Al₂PAsO₈ (No. 65), applied [001]–[100] shear of +2.4% by r2SCAN => energy relative to the unstrained cell 3.767 meV/atom, shear stress 5.926 GPa
ordered Ge₀.₅Si₀.₅O₂ (No. 65), (010) plane strained biaxially by +1.6%, remaining dimensions unchanged by rigid-ion Morse (force field) => energy relative to the unstrained cell 10.52 meV/atom, mean in-plane stress, positive in tension 11.42 GPa
SnPbSe₂ (No. 123), (001) plane strained biaxially by +1.6%, remaining dimensions unchanged by sX-LDA => energy relative to the unstrained cell 6.449 meV/atom, mean in-plane stress, positive in tension 2.347 GPa
Cs₃FrBr₄ (No. 65), (010) plane strained biaxially by -2.25%, remaining dimensions unchanged by r2SCAN => energy relative to the unstrained cell 5.677 meV/atom, mean in-plane stress, positive in tension -0.875 GPa
CuPS3 (P42/mnm), +3.6% uniaxial strain along [001] by PBEsol => energy relative to the unstrained cell 4.749 meV/atom, uniaxial stress, positive in tension 2.164 GPa
K2NiF4-type Ca2SiO4 (I4/mmm), +2.4% uniaxial strain along [110] by MACE-MPA-0+D3(BJ) (machine-learned potential) => energy relative to the unstrained cell 5.489 meV/atom, uniaxial stress, positive in tension 6.662 GPa
Na₂KPO₃S (No. 8), (001)-plane biaxial strain: -1% by r2SCAN => energy relative to the unstrained cell 0.568 meV/atom, mean in-plane stress, positive in tension -0.568 GPa
BaSr3O4 (Pm-3m), +1% biaxial strain in the (001) plane by LDA+SOC => energy relative to the unstrained cell 2.187 meV/atom, mean in-plane stress, positive in tension 1.974 GPa
InTi₃N (No. 221), (001)-plane biaxial strain: +1% by PBEsol => energy relative to the unstrained cell 0.592 meV/atom, mean in-plane stress, positive in tension 1.213 GPa
B₃As₂Sb (No. 44), (010)-plane biaxial strain: +2.4% by PET-OMat-S (machine-learned potential) => energy relative to the unstrained cell 15.26 meV/atom, mean in-plane stress, positive in tension 6.334 GPa
AlN (P42/mnm), +1% biaxial strain in the (110) plane by PBEsol => energy relative to the unstrained cell 2.815 meV/atom, mean in-plane stress, positive in tension 4.204 GPa
InSn₃O (No. 221), (001)-plane biaxial strain: -1% by SevenNet-l3i5 (machine-learned potential) => energy relative to the unstrained cell 0.489 meV/atom, mean in-plane stress, positive in tension -0.355 GPa
AuAgN₄Te₂ (No. 2), +0.75% uniaxial deformation along [010] by r²SCAN+D3(BJ) => energy relative to the unstrained cell 0.049 meV/atom, uniaxial stress, positive in tension 0.049 GPa
Hf3Fe2Ni (P4/mmm), +3% uniaxial strain along [100] by r2SCAN (remark: doubtful) => energy relative to the unstrained cell 9.975 meV/atom
CoAsO₄ (No. 12), (100)-plane biaxial strain: -1.2% by r²SCAN+D3(BJ) => energy relative to the unstrained cell 5.167 meV/atom, mean in-plane stress, positive in tension -6.811 GPa
MgBa₂S₂Br₂ (No. 139), (100)-plane biaxial strain: +2% by r2SCAN => energy relative to the unstrained cell 5.295 meV/atom, mean in-plane stress, positive in tension 1.381 GPa